Formula & Space group & Case & Method & Density of states within about 0.4 eV of the Fermi level [states/eV per atom] \\
\hline
ordered PdSi₀.₅Ge₀.₅ & Pmc2₁, orthorhombic & (3+3) SL & DFT-PBEsol & 0.259 \\